Computed values

Task: estimate the PET-OMat-S (machine-learned potential) result for the (100) surface plane of Ca-Mg-Ag compound CaMgAg5 in I-4m2 (10.6 Å film).
Answer: specific surface energy 0.83 J m⁻²

Q: What does DFT-PBEsol give for the (100) surface plane of Ba-Bi compound Ba2Bi in I4/mmm (5.2 Å film)?
A: The specific surface energy is 0.35 J m⁻².

Task: estimate the PET-OMat-S (machine-learned potential) result for the (110) surface of MgSc2In in Pmmm (7.7 Å film).
Answer: specific surface energy 1.00 J m⁻²

Q: What does HSE12s give for the (11-20) surface of HfTaGaC in P-3m1 (7.9 Å film) (remark: doubtful: it includes the strain energy of another functional's geometry)?
A: The specific surface energy is 2.65 J m⁻².

Q: What does DFT-PBEsol give for the (010) surface plane of Au3O4 (gold oxide) in P21/c (13.6 Å film)?
A: The specific surface energy is 0.83 J m⁻².

Q: What does AM05 give for the (010) surface plane of Cr-Co compound CrCo2 in Cmcm (12.8 Å film) (remark: doubtful: it includes the strain energy of another functional's geometry)?
A: The specific surface energy is 3.76 J m⁻².

Task: estimate the HISS result for the (110) surface plane of Fe-Co-Ni compound FeCoNi3 in I4mm (6.9 Å film) (remark: doubtful: it includes the strain energy of another functional's geometry).
Answer: specific surface energy 0.74 J m⁻²

Q: What does r2SCAN+rVV10 give for the Al4GaAs4Sb(100) surface in I-4m2 (8.2 Å film) (remark: doubtful: it includes the strain energy of another functional's geometry)?
A: The specific surface energy is 0.87 J m⁻².

Q: What does DFT-r2SCAN give for the (100) surface plane of Nb-Ru compound NbRu5 in Cmmm (7.6 Å film)?
A: The specific surface energy is 3.10 J m⁻².

Task: estimate the DFT-r2SCAN result for the (11-20) surface of Nb4C2SiGe in P-6m2 (4.8 Å film).
Answer: specific surface energy 2.34 J m⁻²

Task: estimate the DFT (LDA) result for the NbCs2SeCl5(100) surface in I4mm (7.3 Å film) (remark: doubtful: it includes the strain energy of another functional's geometry).
Answer: specific surface energy 0.12 J m⁻²

Task: estimate the DFT-HSE06 result for the (11-20) surface plane of Ru-Ir-Pd compound RuIrPd in P3m1 (8.1 Å film) (remark: doubtful: it includes the strain energy of another functional's geometry).
Answer: specific surface energy 2.66 J m⁻²